Calculated properties

Within transition-state theory on r2SCAN+rVV10 (no better than guessing on published processes), the initial uptake of bis(tert-butylimido)bis(dimethylamido)molybdenum after the inhibitor 3-hexyne (100 Pa; a full layer wherever it stays) on bare W(110) versus amorphous Si3N4 with surface densities of 4.3 nm⁻² NH2 and 4.3 nm⁻² NH (precursor at 10 Pa) (remark: this method missed its lab check on sticking probabilities; first steps on ideal surfaces, not a film's selectivity; one patch of a glass that a learned potential made; the limits are for a further step that takes 1 s or no time; the slab has a lower form; this approach missed its lab check on selectivity; uptake on W(110) is rough) is found to have a lower limit of the common logarithm of the W(110)-to-Si3N4 uptake-rate ratio at 150 °C of -46.0, a lower limit of the common logarithm of the W(110)-to-Si3N4 uptake-rate ratio at 250 °C of -40.0, a lower limit of the common logarithm of the W(110)-to-Si3N4 uptake-rate ratio at 350 °C of -35.9, an upper bound on log10 of the uptake-rate ratio, W(110) to Si3N4, at 150 °C of -44.0, an upper bound on log10 of the uptake-rate ratio, W(110) to Si3N4, at 250 °C of -35.9 and an upper bound on log10 of the uptake-rate ratio, W(110) to Si3N4, at 350 °C of -30.4.